Q: What does r²SCAN give for an O atom (bonded to 3 In and 1 Zn; 3.10 Å from the defect) at an O vacancy (charge 0; the missing O was bonded to 4 In; nearest metals In at 1.7 Å, In at 1.8 Å, In at 2.5 Å, Zn at 2.9 Å and In at 2.9 Å) in a-InZnO (In:Zn = 1:2) (remark: such values missed their lab check; a learned potential made the glass; includes a lasting rearrangement of the glass)?
A: The ¹⁷O quadrupolar coupling constant C_Q is -2.07 MHz and the EFG tensor asymmetry is 0.28.

Task: estimate the r2SCAN+rVV10 result for the reaction Si-O + HCl → Si-Cl + H-O of one molecule with one Si-O bond in organosilicate glass (SiCOH) with CH3/Si = 1 (Si$_{22}$C$_{22}$O$_{33}$H$_{66}$ model) (at one 1.65 Å bond picked for a low product, with the attacked Si bonded to 3 O and 1 C, and the leaving O to 2 Si at an angle of 128° to the bond) (remark: not checked against measurements; the glass is a bond-switching model).
Answer: relative energy ΔE of the reactant complex (free gas + empty glass = 0) -0.24 eV

Q: What does transition-state theory on r2SCAN+rVV10 give for pentanenitrile adsorbed on amorphous HfO$_2$ with 6.7 OH/nm² (1.19 nm² cell) (remark: not checked against measurements; one patch of a glass that a learned potential made)?
A: The Arrhenius activation energy E$_a$,des for desorption of the intact molecule, T = 250 °C is 1.07 eV, the log₁₀ of the Arrhenius prefactor for desorption of the intact molecule, in s⁻¹, at 250 °C is 17.8, the log10 of the rate constant for non-dissociative desorption in s⁻¹ at 150 °C is 5.0, the log10 of the rate constant for non-dissociative desorption in s⁻¹ at 250 °C is 7.5, the log10 of the rate constant for non-dissociative desorption in s⁻¹ at 350 °C is 9.1 and the log10 of the rate constant for non-dissociative desorption in s⁻¹ at 450 °C is 10.3.

Task: estimate the DD-PBE0 on HSE06 geometries result for the vacancy–H complex (v$_{\mathrm{Si}}$–H$_{\mathrm{i}}$) in zincblende Si$_{0.5}$Ge$_{0.5}$ (F$\bar{4}$3m) (an ordered alloy, charge -2, spin 1/2, about Cs symmetry, nucleus: Si with 4 Ge at 2.40 Å, 6.22 Å from the atom with the most spin, mean of 2 alike) (remark: the isotropic part lacks core polarization).
Answer: isotropic HFCC of ²⁹Si -7.02 MHz and anisotropic ²⁹Si hyperfine constant b (A∥ = a + 2b) -0.99 MHz